Within r2SCAN, interstitial C next to interstitial C in 4H-SiC [P63mc] (4H polytype, charge +1, Cs symmetry, atom: the other of the defect's two C, with 2 C and 2 Si as neighbours) is found to have a largest eigenvalue of the on-site force-constant matrix (all other atoms held fixed) of 61.6 eV/Å², an on-site IFC (intermediate axis, other atoms fixed) of 46.9 eV/Å² and a smallest eigenvalue of the on-site force-constant matrix with all other atoms held fixed of 8.40 eV/Å². H at an interstitial site neighboring H at an interstitial site in C-type yttrium sesquioxide (charge 0, C1 symmetry, atom: the defect's H nearest to O, with 1 O and 3 Y as neighbours) was studied in r2SCAN (remark: the structure may be metastable in r2SCAN), where its largest eigenvalue of the on-site force-constant matrix (all other atoms held fixed) equals 40.7 eV/Å², its on-site IFC (intermediate axis, other atoms fixed) equals 3.06 eV/Å², its smallest eigenvalue of the on-site force-constant matrix with all other atoms held fixed equals 2.08 eV/Å² and its harmonic zero-point energy difference (H minus D) equals 88 meV. Within r2SCAN, N on O's site next to Ti on In's site in bixbyite In2O3 [Ia-3] (charge 0, C1 symmetry, atom: the defect's N, with 1 Ti, 3 In and 2 O as neighbours) (remark: the structure may be metastable in r2SCAN) is found to have a largest eigenvalue of the on-site force-constant matrix (all other atoms held fixed) of 24.8 eV/Å², an on-site IFC (intermediate axis, other atoms fixed) of 10.5 eV/Å² and a smallest eigenvalue of the on-site force-constant matrix with all other atoms held fixed of 9.18 eV/Å². Within r2SCAN, Sr on the La site neighboring H at an interstitial site in rhombohedral lanthanum aluminium oxide (charge 0, C1 symmetry, atom: the defect's H, with 1 O, 1 Sr and 1 La as neighbours) is found to have a largest eigenvalue of the on-site force-constant matrix (all other atoms held fixed) of 37.2 eV/Å², an on-site IFC (intermediate axis, other atoms fixed) of 4.73 eV/Å², a smallest eigenvalue of the on-site force-constant matrix with all other atoms held fixed of 3.66 eV/Å² and a harmonic zero-point energy difference (H minus D) of 93 meV. Within r2SCAN, As on the Ge site neighboring N on the O site in rutile germanium(IV) oxide [P4₂/mnm, No. 136] (charge 0, Cs symmetry, atom: the defect's N, with 1 As and 2 Ge as neighbours) is found to have a largest eigenvalue of the on-site force-constant matrix (all other atoms held fixed) of 43.4 eV/Å², an on-site IFC (intermediate axis, other atoms fixed) of 32.0 eV/Å² and a smallest eigenvalue of the on-site force-constant matrix with all other atoms held fixed of 7.58 eV/Å². H at an interstitial site neighboring H at an interstitial site in CuAu-type InGaAs₂ (In and Ga in alternate (001) planes (the real alloy is mostly random), charge 0, Cs symmetry, atom: one of the defect's two H, with 1 H as neighbours) was studied in r2SCAN, where its largest eigenvalue of the on-site force-constant matrix (all other atoms held fixed) equals 33.4 eV/Å², its on-site IFC (intermediate axis, other atoms fixed) equals 0.72 eV/Å², its smallest eigenvalue of the on-site force-constant matrix with all other atoms held fixed equals 0.67 eV/Å² and its harmonic zero-point energy difference (H minus D) equals 53 meV. N on the O site neighboring N on the O site in cassiterite (tin(IV) oxide) (charge -1, Cs but nearly C2h symmetry, atom: the defect's N with the longer distance to its nearest Sn, with 3 Sn as neighbours) was studied in r2SCAN, where its largest eigenvalue of the on-site force-constant matrix (all other atoms held fixed) equals 28.5 eV/Å², its on-site IFC (intermediate axis, other atoms fixed) equals 17.8 eV/Å² and its smallest eigenvalue of the on-site force-constant matrix with all other atoms held fixed equals 4.53 eV/Å². Within r2SCAN, Ti on Hf's site next to interstitial N in monoclinic HfO2 [P21/c] (charge +2, C1 symmetry, atom: the defect's N, with 2 O, 3 Hf and 1 Ti as neighbours) is found to have a largest eigenvalue of the on-site force-constant matrix (all other atoms held fixed) of 41.8 eV/Å², an on-site IFC (intermediate axis, other atoms fixed) of 30.0 eV/Å² and a smallest eigenvalue of the on-site force-constant matrix with all other atoms held fixed of 4.59 eV/Å². Al on Si's site next to C on N's site in Si2N2O [Cmc21] (charge 0, C1 symmetry, atom: the defect's C, with 2 Si and 1 Al as neighbours) was studied in r2SCAN, where its largest eigenvalue of the on-site force-constant matrix (all other atoms held fixed) equals 34.3 eV/Å², its on-site IFC (intermediate axis, other atoms fixed) equals 26.7 eV/Å² and its smallest eigenvalue of the on-site force-constant matrix with all other atoms held fixed equals 8.68 eV/Å². The P vacancy neighboring H at an interstitial site in ZB indium monophosphide (charge 0, C2v symmetry, atom: the defect's H, with 2 In as neighbours) was studied in r2SCAN (remark: the cell may be too small; may depend on the cell's size and k-points), where its largest eigenvalue of the on-site force-constant matrix (all other atoms held fixed) equals 3.19 eV/Å², its on-site IFC (intermediate axis, other atoms fixed) equals 1.64 eV/Å², its smallest eigenvalue of the on-site force-constant matrix with all other atoms held fixed equals 1.30 eV/Å² and its harmonic zero-point energy difference (H minus D) equals 39 meV. As on Te's site next to Cl on Te's site in zinc-blende CdTe [F-43m] (charge 0, Cs symmetry, atom: the defect's Cl, with 3 Cd as neighbours) was studied in r2SCAN (remark: the structure may be metastable in r2SCAN), where its largest eigenvalue of the on-site force-constant matrix (all other atoms held fixed) equals 2.12 eV/Å², its on-site IFC (intermediate axis, other atoms fixed) equals 1.94 eV/Å² and its smallest eigenvalue of the on-site force-constant matrix with all other atoms held fixed equals 1.01 eV/Å². Mg on the B site neighboring a N-on-B antisite defect in h-boron nitride (at the measured lattice, charge +2, C1 symmetry, atom: the defect's N, with 3 N as neighbours) was studied in r2SCAN, where its largest eigenvalue of the on-site force-constant matrix (all other atoms held fixed) equals 72.7 eV/Å², its on-site IFC (intermediate axis, other atoms fixed) equals 54.4 eV/Å² and its smallest eigenvalue of the on-site force-constant matrix with all other atoms held fixed equals 19.9 eV/Å².